When an O atom (neighbours Zn at 1.93 Å (which has 4 O), Zn at 1.97 Å (4 O), Zn at 1.99 Å (4 O), Zn at 2.02 Å (5 O)) in amorphous gallium zinc oxide with an atomic Ga:Zn ratio of 1:5 (quenched structure 7 without defects, reorganized into a lower-energy form, spectrum broadened by 1 eV, energy scale aligned using the measured ZnO peak) is calculated with LAK with a full core hole on r2SCAN geometries (remark: such values missed their lab check; a learned potential made the glass), the onset of the O K-edge absorption (where the cross-section reaches 0.25 Mb) is 531.93 eV, the centroid of the O K-edge absorption (over 528 to 548 eV) is 538.58 eV, the peak energy of the O K-edge absorption (1st of 4 peaks) is 533.4 eV, the peak energy of the O K-edge absorption (2nd of 4 peaks) is 535.8 eV, the peak energy of the O K-edge absorption (3rd of 4 peaks) is 541.1 eV and the peak energy of the O K-edge absorption (4th of 4 peaks) is 544.8 eV. We ran r2SCAN with a full core hole on an O atom (neighbours Ga at 1.82 Å (which has 4 O), Ga at 1.84 Å (4 O), Zn at 1.97 Å (3 O); 2.66 Å from the defect) at an O vacancy (charge 0; the missing O was bonded to 2 Ga and 2 Zn; nearest metals Ga at 1.2 Å, Zn at 1.8 Å, Zn at 1.9 Å, Ga at 2.6 Å and Ga at 2.9 Å) in amorphous InGaZnO4 of low density (5.53 g/cm³) (1 eV broadening, energy scale calibrated to ZnO's measured peak) (remark: such values missed their lab check; a learned potential made the glass) and found that its onset of the O K-edge absorption (where the cross-section reaches 0.25 Mb) is 532.77 eV, its centroid of the O K-edge absorption (over 528 to 548 eV) is 538.73 eV, its peak energy of the O K-edge absorption (1st of 2 peaks) is 534.5 eV and its peak energy of the O K-edge absorption (2nd of 2 peaks) is 537.4 eV. We ran LAK with a full core hole on r2SCAN geometries on an O atom (neighbours Ga at 1.79 Å (which has 4 O), Zn at 1.87 Å (4 O), Zn at 1.93 Å (4 O)) in amorphous gallium zinc oxide with an atomic Ga:Zn ratio of 1:2 (pristine structure from quench run 2, 1 eV line broadening, absolute energy scale set by the measured peak of ZnO) (remark: such values missed their lab check; a learned potential made the glass) and found that its onset of the O K-edge absorption (where the cross-section reaches 0.25 Mb) is 532.29 eV, its centroid of the O K-edge absorption (over 528 to 548 eV) is 538.61 eV, its peak energy of the O K-edge absorption (1st of 2 peaks) is 535.3 eV and its peak energy of the O K-edge absorption (2nd of 2 peaks) is 544.2 eV.